{"formula": "β-Si3N4(0001) with 6.0 OH and 6.0 NH per nm²", "case": "reaction O-H* + Hf(NO3)4 → O-Hf(NO3)3* + HNO3, 1.50 nm² cell, gas at 10 Pa", "xc": "transition-state theory on rev-vdW-DF2//r²SCAN+rVV10", "remark": "this method missed its lab check on sticking probabilities; includes a surface proton's move; the slab has a lower form", "k_B T² d ln k/dT for the reaction from the adsorbed state at 250 °C [eV]": 0.94, "log10[k(250 °C)/s⁻¹] for the adsorbed precursor state reacting": 3.0}
{"formula": "SiOCH model surface of methylated a-SiO₂ (2.8 Si-CH₃/nm², 1.4 OH/nm²)", "case": "reaction O-H* + Ru(acac)3 → O-Ru(acac)2* + Hacac (Ru(acac)3 = tris(acetylacetonato)ruthenium) at a full inhibitor layer of bis(dimethylamino)dimethylsilane (bound by SiMe2(NMe2)2 + H* → SiC4H12N* + C2H7N; 0.7 per nm²), 1.45 nm² cell, gas at 10 Pa", "xc": "transition-state theory on optB88-vdW//r²SCAN+rVV10", "remark": "not checked against measurements; crowded by its periodic images; one patch of a glass that a learned potential made; the slab may have a lower form; with estimated vibrations", "k_B T² d ln k/dT for the reaction from the adsorbed state at 250 °C [eV]": 2.49, "log10[k(250 °C)/s⁻¹] for the adsorbed precursor state reacting": -13.4}
{"formula": "bare tungsten(110)", "case": "reaction Ru(EtCp)2 → C14H17Ru* + H* (by C-H scission; Ru(EtCp)2 = bis(ethylcyclopentadienyl)ruthenium) at a full inhibitor layer of 3-hexyne (bound by hexyne → C6H9* + ½ H2; 3.4 per nm²), less one molecule per cell,, 1.48 nm² cell, gas at 10 Pa", "xc": "transition-state theory on r²SCAN+rVV10", "remark": "not checked against measurements; with estimated vibrations", "k_B T² d ln k/dT for the reaction from the adsorbed state at 250 °C [eV]": 0.72, "log10 of the first-order pre-exponential factor for reaction of the adsorbed species in s⁻¹ at 250 °C": 12.6, "log10[k(250 °C)/s⁻¹] for the adsorbed precursor state reacting": 5.7, "log10 of the backward rate constant (s⁻¹) at 250 °C": -1.9, "log10 of the reaction probability per surface collision at 250 °C": -5.0}
{"formula": "bare TiN(100)", "case": "reaction [C6H6N]* + TiCl4 → Cl* + [C6H6N]TiCl3 at a full inhibitor layer of aniline (bound by aniline → C6H6N* + ½ H2; 4.5 per nm²), 1.78 nm² cell, gas at 10 Pa", "xc": "transition-state theory on optB88-vdW//r²SCAN+rVV10", "remark": "not checked against measurements; from a constrained structure, not a true saddle; its electronic state is in doubt; the true top may be higher; with estimated vibrations", "k_B T² d ln k/dT for the reaction from the adsorbed state at 250 °C [eV]": 2.54, "log10[k(250 °C)/s⁻¹] for the adsorbed precursor state reacting": -13.4}
{"formula": "amorphous Al₂O₃ surface with an OH density of 7.2 nm⁻²", "case": "reaction O-H* + Si(nPr)Cl3 → O-Si(nPr)Cl2* + HCl (Si(nPr)Cl3 = trichloro(propyl)silane), 1.11 nm² cell, gas at 10 Pa", "xc": "transition-state theory on ωB97M-V//r²SCAN+rVV10", "remark": "r2SCAN+rVV10 missed its lab check on sticking probabilities; includes a surface proton's move; one patch of a glass that a learned potential made; other bonds change too; the slab has a lower form", "k_B T² d ln k/dT for the reaction from the adsorbed state at 250 °C [eV]": 0.20, "log10[k(250 °C)/s⁻¹] for the adsorbed precursor state reacting": 10.6}
{"formula": "bare ruthenium(0001)", "case": "reaction Hf(NMe2)4 → C8H23HfN4* + H* (by C-H scission; Hf(NMe2)4 = tetrakis(dimethylamido)hafnium) at a full inhibitor layer of thiophene (bound by thiophene → C4H4S*; 2.5 per nm²), 1.57 nm² cell, gas at 10 Pa", "xc": "transition-state theory on rev-vdW-DF2//r²SCAN+rVV10", "remark": "not checked against measurements; with estimated vibrations", "k_B T² d ln k/dT for the reaction from the adsorbed state at 250 °C [eV]": 0.49, "log10[k(250 °C)/s⁻¹] for the adsorbed precursor state reacting": 8.3, "log10 of the backward rate constant (s⁻¹) at 250 °C": 11.3, "log10 of the reaction probability per surface collision at 250 °C": -6.7}